1. baddeleyite-type hafnium oxide, Mo incorporated on the Hf sublattice (MoHf): DD-RSH-CAM (remark: a charge may not be stable; a further charge may be stable) lowest thermodynamically stable charge state -4 e
2. cristobalite-like germanium diselenide [I-42d], vanadium incorporated on the Ge sublattice: r2SCAN+rVV10 with HSE06 band edges (remark: a charge may not be stable; a further charge may be stable; this method missed its lab check) lowest thermodynamically stable charge state -3 e
3. diamond-cubic Ge [Fd-3m], Er on Ge's site: HSE (remark: this method missed its lab check) lowest thermodynamically stable charge state -1 e
4. In₃AlAs₄ [P-43m], W incorporated on the Al sublattice (WAl), ordered alloy: r2SCAN+rVV10 with HSE06 band edges (remark: a further charge may be stable) lowest thermodynamically stable charge state 0.00 e
5. sapphire (alumina), B incorporated on the Al sublattice (BAl): HSE (remark: a further charge may be stable) lowest thermodynamically stable charge state -2 e
6. CuAu-I GaAlAs₂, Ir incorporated on the Al sublattice (IrAl), ordered alloy: HSE lowest thermodynamically stable charge state -1 e
7. B-tantalum pentoxide, Pt interstitial (Ptᵢ): DD-RSH-CAM (remark: a lower state may be missing; a further charge may be stable; this method missed its lab check) lowest thermodynamically stable charge state 0.00 e
8. 2H-WSe2 [P63/mmc], interstitial N: HSE (remark: a lower state may be missing; this method missed its lab check) lowest thermodynamically stable charge state -1 e
9. HZO [P2₁], La incorporated on the Zr sublattice (LaZr), ordered alloy: HSE (remark: not checked against measurements) lowest thermodynamically stable charge state -1 e
10. wurtzite cadmium sulfide, Cr interstitial (Crᵢ): r2SCAN+rVV10 with HSE06 band edges (remark: a lower state may be missing; a further charge may be stable) lowest thermodynamically stable charge state 0.00 e
11. Si2ON2 [Cmc21], Pd on Si's site: DD-RSH-CAM (remark: a further charge may be stable) lowest thermodynamically stable charge state -4 e
12. alpha-gallium oxide, Co interstitial (Coᵢ): DD-RSH-CAM (remark: a lower state may be missing; a further charge may be stable; this method missed its lab check) lowest thermodynamically stable charge state 0.00 e
13. monoclinic arsenic triselenide, Al incorporated on the As sublattice (AlAs), 4e position, CN = 3 (Se), average neighbour distance 2.42 Å: DD-RSH-CAM (remark: a further charge may be stable; a charge may not be stable; a lower state may be missing) lowest thermodynamically stable charge state -2 e
14. rhombohedral yttrium oxyfluoride [R-3m], S incorporated on the O sublattice (SO): r2SCAN with HSE06 band edges (remark: a further charge may be stable; a charge may not be stable; the carriers may be the host's own) lowest thermodynamically stable charge state -4 e
15. alpha-quartz silica, Gd incorporated on the Si sublattice (GdSi): HSE (remark: not checked against measurements) lowest thermodynamically stable charge state -1 e
16. beta-molybdenum disilicide [P6₂22], B interstitial (Bᵢ): DD-RSH-CAM (remark: a lower state may be missing; this method missed its lab check) lowest thermodynamically stable charge state 0.00 e